cubic CaF₂, substitutional La on the Ca site, M_tot = 0 μ_B at q = +1, M_tot = 1 μ_B at q = 0 by DD-r2SCAN => ε(+/0) − E_v 10.95 eV, E_c − ε(+/0) 1.81 eV
Al₇BN₈ (No. 8), substitutional P on the N site, chemically ordered alloy, host site 2a with 1 B/3 Al coordination, d_avg = 1.83 Å by G₀W₀@r2SCAN + r2SCAN relaxation energies (remark: the host's gap may be too narrow; not converged with the cell's size; not checked against measurements) => ε(2+/0) − E_v 1.51 eV
interstitial O in amorphous Ga-Zn oxide (Ga:Zn = 2:1), at a site where it rests at charge 0 as a peroxide ion, with O bonded to Ga at 1.90 Å, and O bonded to Zn at 2.05 Å, Zn at 2.08 Å, Ga at 2.19 Å by DFT (r2SCAN) (remark: a learned potential made the glass; not checked against measurements, and a related check on crystals missed; one site in one model; includes a lasting rearrangement of the glass) => ε(0/2-) − E_v 0.89 eV
Ni interstitial in a-HfAl₂O₅, averaged over cells with only the lowest-energy site of each counted by DFT (r2SCAN) (remark: not checked against measurements; a learned potential made the glass) => ε(3+/2+) − E_v 0.37 eV, ε(2+/+) − E_v 2.55 eV, ε(+/0) − E_v 3.15 eV, ε(0/-) − E_v 3.81 eV
GaAs, substitutional Te on the As site adjacent to a missing Ga atom, M_tot = 2 μ_B at q = 0, M_tot = 1 μ_B at q = -1 by hybrid DFT (HSE06) => ε(0/-) − E_v 0.30 eV, E_c − ε(0/-) 1.05 eV
HfZrO4 (Pc), Si on Hf's site next to a vacancy of O, on the O site with 2 Hf + 1 Zr neighbours at a mean 2.11 Å, net spin 0 μB at charge 0 and 1 μB at charge -1, in a metastable form at charge -1 by hybrid DFT (HSE06) (remark: it has rearranged away from the named sites) => ε(0/-) − E_v 5.08 eV, E_c − ε(0/-) 0.54 eV
4H-SiC (P63mc), As on Si's site next to a vacancy of Si, on the hexagonal site of Si and the quasi-cubic site of Si, net spin 2 μB at charge +1 and 3 μB at charge 0, in a metastable form at charge +1 by hybrid DFT (HSE06) (remark: the same atoms are lower as another defect; may be a broken-symmetry spin state; the spin is unsure) => ε(+/0) − E_v 0.75 eV, E_c − ε(+/0) 2.39 eV
rhombohedral Bi₂Se₃ (No. 166), substitutional Si on the Bi site by DD-RSH-CAM + a hydrogenic model with r2SCAN's band mass (remark: spin-orbit coupling matters here, and is left out; this method missed its lab check) => ε(+/0) − E_v 0.75 eV, E_c − ε(+/0) 0.00 eV
Mo interstitial in a-Y₂Si₂O₇, averaged over cells with only the lowest-energy site of each counted by HSE06 on r2SCAN geometries (remark: not checked against measurements; a learned potential made the glass) => ε(5+/4+) − E_v 1.40 eV, ε(4+/3+) − E_v 2.27 eV, ε(3+/2+) − E_v 3.15 eV, ε(2+/+) − E_v 3.84 eV, ε(+/0) − E_v 4.40 eV
Ca on Mo's site in free-standing monolayer 2H-MoS2 by rev-vdW-DF2 (remark: such values missed their lab check) => ε(-/2-) − E_v 1.71 eV, E_c − ε(-/2-) 0.01 eV, ε(-1/-2) vs. vacuum -4.45 eV
α-Ga₂O₃ (No. 167), substitutional Be on the Ga site by hybrid DFT (HSE06) (remark: the carriers may be the host's own; a charge may not be stable; the host's gap may be too narrow; not checked against measurements) => ε(3+/+) − E_v 0.79 eV, E_c − ε(3+/+) 3.85 eV
m-HfO₂, substitutional Sc on the Hf site adjacent to a missing O atom, O site with 3 Hf ligands, mean bond length 2.08 Å, net spin moment 1 μB when the charge is +2 and 0 μB when it is +1 by DD-r2SCAN (remark: the host itself traps this carrier about as well) => ε(2+/+) − E_v 0.72 eV, E_c − ε(2+/+) 5.86 eV